Simulation summary

A Ru_C center in 4H-SiC (1×10²⁰ cm⁻³ neutral defects on carbon k sites in 4H) was studied in HSE06 (partly with r2SCAN force constants) + T-matrix and Boltzmann transport (remark: the same calculation in r2SCAN missed its lab check; from a small supercell, whose images affect the defect strongly; rough, as it relaxed to another structure than r2SCAN's; that move may be an artifact of one k-point), where its average phonon-defect scattering rate at 2 THz due to the mass difference only equals 0.90 ns⁻¹, its average phonon-defect scattering rate at 3 THz due to the mass difference only equals 6.5 ns⁻¹, its average phonon-defect scattering rate at 4 THz due to the mass difference only equals 39 ns⁻¹, its average phonon-defect scattering rate at 6 THz due to the mass difference only equals 370 ns⁻¹, its average phonon-defect scattering rate at 8 THz due to the mass difference only equals 89 ns⁻¹ and its average phonon-defect scattering rate at 12 THz due to the mass difference only equals 72 ns⁻¹.
La on Ga's site in beta-Ga2O3 (space group C2/m) (octahedral Ga site, neutral, 1e20 defects/cm³) was studied in HSE06 (partly with r2SCAN force constants) + T-matrix and Boltzmann transport (remark: the same calculation in r2SCAN missed its lab check), where its average phonon-defect scattering rate at 1.5 THz due to the mass difference only equals 0.54 ns⁻¹, its average phonon-defect scattering rate at 2 THz due to the mass difference only equals 2.6 ns⁻¹, its average phonon-defect scattering rate at 3 THz due to the mass difference only equals 32 ns⁻¹, its average phonon-defect scattering rate at 4 THz due to the mass difference only equals 42 ns⁻¹ and its average phonon-defect scattering rate at 6 THz due to the mass difference only equals 20 ns⁻¹.